Computed values

2H-aluminum nitride, Ca_Al–Li_Al center, charge 0, spin 1/2, about C1 symmetry, nucleus: Al with 4 N at 1.84 to 1.96 Å, 2.79 Å from the atom with the most spin by r2SCAN on HSE06 geometries (remark: the isotropic part lacks core polarization) => isotropic ²⁷Al hyperfine coupling a -7.34 MHz, axial ²⁷Al hyperfine coupling b (A∥ = a + 2b) 1.87 MHz
α-Al2O3 (space group R-3c), Y on Al's site next to Y on Al's site, charge -1, spin 1/2, about C1 symmetry, nucleus: Al with 6 O at 1.81 to 1.99 Å, 4.73 Å from the atom with the most spin by r2SCAN on HSE06 geometries (remark: the isotropic part lacks core polarization) => isotropic ²⁷Al hyperfine coupling a 48.6 MHz, axial ²⁷Al hyperfine coupling b (A∥ = a + 2b) 1.48 MHz